DFT results

Compound & System & Method & Remark & Result \\
\hline
w-Al$_{0.67}$Sc$_{0.33}$N(0001) capacitor (Mo(110) electrodes, shorted, V = 0) & 8 cation planes thick, ordered alloy with zigzag chains of the rarer cation, bcc Mo strained to fit the film, single domain, with 1/3 O added for each outermost cation at its top interface, polarized toward the top interface & RPBE on r2SCAN+rVV10 geometries & not checked against measurements; an interface reacted & electric field across the film thickness (negative when opposing the polarisation) 1.5 MV/cm \\
shorted metal-ferroelectric-metal structure of Pca2_1 Hf$_{0.5}$Zr$_{0.5}$O$_{2}$(001) with W(110) as top and bottom electrodes & 8 cation planes thick, ordered alloy, bcc W strained to fit the film, abrupt single-domain model, polarization counted from cubic fluorite, with Hf in place of all the outermost cations at its top interface, polarized away from the top interface & r2SCAN+rVV10 & not checked against measurements & electric field across the film thickness (negative when opposing the polarisation) 3.2 MV/cm \\
shorted metal-ferroelectric-metal structure of Pca2_1 ZrO$_{2}$(111) with Ru(0001) as top and bottom electrodes & 6 cation planes thick, hcp Ru strained to fit the film, abrupt single-domain model, polarization counted from cubic fluorite, with 1/2 O added and 1/2 H added for each outermost cation at its top interface, polarized away from the top interface & PBEsol on r2SCAN+rVV10 geometries & not checked against measurements & electric field across the film thickness (negative when opposing the polarisation) -0.3 MV/cm \\
a shorted capacitor of tetragonal (P4mm) BaTiO3 (001) between Ru(0001) electrodes & 11 cation planes thick, ending in TiO2, hcp Ru strained to fit the film, abrupt single-domain model & LDA on r2SCAN+rVV10 geometries & not checked against measurements; carriers spilled into the film in r2SCAN+rVV10, so barriers and fields reflect a pinned band edge, not the interface & electric field across the film thickness (negative when opposing the polarisation) -1.3 MV/cm \\
tetragonal-phase (P4mm) PbTiO$_{3}$(001) with NbO$_{2}$-terminated SrNbO$_{3}$(001) top and bottom contacts shorted together & 17 cation planes thick, ending in PbO, cubic perovskite SrNbO3 strained to fit the film, started as one domain, polarity named as it started & RPBE on r2SCAN+rVV10 geometries & not checked against measurements; the film split into two opposed domains, so its polarization and field are only means; the relaxation didn't fully converge; sensitive to the k-mesh; sensitive to spin; carriers spilled into the film in r2SCAN+rVV10, so barriers and fields reflect a pinned band edge, not the interface; rough, as the potential in the film isn't linear & electric field across the film thickness (negative when opposing the polarisation) -0.5 MV/cm \\
a shorted capacitor of tetragonal (P42/nmc) Hf0.5Zr0.5O2 (100) between Ir(110) electrodes & 8 cation planes thick, ordered alloy, clamped to the polar phase's lattice, pseudocubic indices, fourfold axis in the plane along the polar phase's long axis, fcc Ir strained to fit the film, abrupt single-domain model & LDA on r2SCAN+rVV10 geometries & not checked against measurements & out-of-plane E-field magnitude inside the film 0.0 MV/cm \\
shorted metal-ferroelectric-metal structure of Pca2_1 Hf$_{0.5}$Zr$_{0.5}$O$_{2}$(001) with Cu(110) as top and bottom electrodes & 8 cation planes thick, ordered alloy, fcc Cu strained to fit the film, abrupt single-domain model, polarization counted from cubic fluorite & r2SCAN+rVV10 & not checked against measurements & electric field across the film thickness (negative when opposing the polarisation) 2.7 MV/cm \\
shorted metal-ferroelectric-metal structure of Pca2_1 HfO$_{2}$(001) with Mo(110) as top and bottom electrodes & 8 cation planes thick, bcc Mo strained to fit the film, abrupt single-domain model, polarization counted from cubic fluorite, with 1/2 O removed for each outermost cation at its top interface, polarized away from the top interface & RPBE on r2SCAN+rVV10 geometries & not checked against measurements & electric field across the film thickness (negative when opposing the polarisation) 4.3 MV/cm \\
RuAl/Hf$_{0.5}$Zr$_{0.5}$O$_{2}$/RuAl capacitor (polar Pca2_1 (001) film, (110) electrodes, short-circuited) & 8 cation planes thick, ordered alloy, CsCl-type RuAl strained to fit the film, abrupt single-domain model, polarization counted from cubic fluorite, with 1 O added for each outermost cation at its top interface, polarized toward the top interface & LDA on r2SCAN+rVV10 geometries & not checked against measurements & electric field across the film thickness (negative when opposing the polarisation) -0.2 MV/cm \\
ferroelectric o-phase (Pca21) Hf$_{0.5}$Zr$_{0.5}$O$_{2}$ (001) layer between two grounded Ti-terminated TiN (111) contacts & 8 cation planes thick, ordered alloy, rock-salt TiN strained to fit the film, abrupt single-domain model, polarization counted from cubic fluorite, with 1/6 O added for each outermost cation at its top interface, polarized away from the top interface & LDA on r2SCAN+rVV10 geometries & not checked against measurements; the film became distorted at an interface & electric field across the film thickness (negative when opposing the polarisation) -2.3 MV/cm \\
a shorted capacitor of wurtzite Zn0.67Mg0.33O (0001) between Al-ended NiAl(001) electrodes & 8 cation planes thick, ordered alloy with zigzag chains of the rarer cation, CsCl-type NiAl strained to fit the film, single domain & RPBE on r2SCAN+rVV10 geometries & not checked against measurements; an interface reacted; sensitive to the k-mesh; carriers spilled into the film in r2SCAN+rVV10, so barriers and fields reflect a pinned band edge, not the interface & electric field across the film thickness (negative when opposing the polarisation) 2.0 MV/cm \\
zero-bias junction of w-Al$_{0.86}$B$_{0.14}$N(0001) with Ti-terminated TiN(111) on both sides & 8 cation planes thick, ordered alloy with zigzag chains of the rarer cation, rock-salt TiN strained to fit the film, single domain & r2SCAN+rVV10 & not checked against measurements; an interface reacted & electric field across the film thickness (negative when opposing the polarisation) 2.9 MV/cm \\
a shorted capacitor of polar (Pca21) Hf0.5Zr0.5O2 (001) on Ti-ended TiN(111) and under Pd(111) & 8 cation planes thick, ordered alloy, rock-salt TiN and fcc Pd strained to fit the film, abrupt single-domain model, polarization counted from cubic fluorite, polarized away from the top interface & r2SCAN+rVV10 & not checked against measurements; the top electrode is strained by up to 5.4%; the film became distorted at an interface & electric field across the film thickness (negative when opposing the polarisation) -9.6 MV/cm \\
w-Al$_{0.67}$Sc$_{0.33}$N(0001) capacitor (W(110) electrodes, shorted, V = 0) & 8 cation planes thick, ordered alloy with zigzag chains of the rarer cation, bcc W strained to fit the film, abrupt single-domain model, with 1 N added for each outermost cation at its top interface, polarized toward the top interface & PBEsol on r2SCAN+rVV10 geometries & not checked against measurements & electric field across the film thickness (negative when opposing the polarisation) 4.8 MV/cm \\
polar o-phase (Pca21) Hf$_{0.5}$Zr$_{0.5}$O$_{2}$ (001) layer between two grounded Si-terminated CoSi$_{2}$ (001) contacts & 8 cation planes thick, ordered alloy, fluorite-type CoSi2 strained to fit the film, abrupt single-domain model, polarization counted from cubic fluorite, with 1/2 N added for each outermost cation at its top interface, polarized away from the top interface & TASK on r2SCAN+rVV10 geometries & not checked against measurements; the electrode is strained by up to 5.1% & electric field across the film thickness (negative when opposing the polarisation) 2.6 MV/cm \\
shorted metal-ferroelectric-metal structure of Pca2_1 ZrO$_{2}$(001) with Hf(0001) as top and bottom electrodes & 8 cation planes thick, hcp Hf strained to fit the film, abrupt single-domain model, polarization counted from cubic fluorite & LDA on r2SCAN+rVV10 geometries & not checked against measurements & electric field across the film thickness (negative when opposing the polarisation) -0.9 MV/cm \\
a shorted capacitor of tetragonal (P4mm) KNbO3 (001) between Ir-ended IrAl(001) electrodes & 16 cation planes thick, ending in NbO2 below and KO above, CsCl-type IrAl strained to fit the film, abrupt single-domain model, polarized toward the top interface & RPBE on r2SCAN+rVV10 geometries & not checked against measurements; the electrode is strained by up to 6.1%; sensitive to the k-mesh; carriers spilled into the film in r2SCAN+rVV10, so barriers and fields reflect a pinned band edge, not the interface & electric field across the film thickness (negative when opposing the polarisation) -1.3 MV/cm \\
shorted PbZr$_{0.5}$Ti$_{0.5}$O$_{3}$-based FeCAP (P4mm phase, (001) orientation) with V(001) electrodes & 16 cation planes thick, ending in (Zr,Ti)O2 below and PbO above, ordered alloy, bcc V strained to fit the film, single domain, polarized toward the top interface & r2SCAN+rVV10 & not checked against measurements; the electrode is strained by up to 5.3%; a band edge is near the Fermi level in r2SCAN+rVV10, so carriers may spill into the film & electric field across the film thickness (negative when opposing the polarisation) 1.5 MV/cm \\
shorted metal-ferroelectric-metal structure of Pca2_1 HfO$_{2}$(111) with Ru(0001) as top and bottom electrodes & 6 cation planes thick, hcp Ru strained to fit the film, abrupt single-domain model, polarization counted from cubic fluorite, with 1/2 O removed and 1/2 N added for each outermost cation at its top interface, polarized away from the top interface & TASK on r2SCAN+rVV10 geometries & not checked against measurements & electric field across the film thickness (negative when opposing the polarisation) 2.4 MV/cm \\